DFT results

Q: What does DFT (PBEsol) give for Pd-doped Σ11 (113)[11̄0] symmetric tilt grain boundary in fcc Cu (one solute atom per 0.85 nm²) (remark: the same calculation in r2SCAN missed its lab check)?
A: The impurity segregation energy from substitutional solution in bulk copper, energetically most favourable site (negative if bound) is -0.12 eV.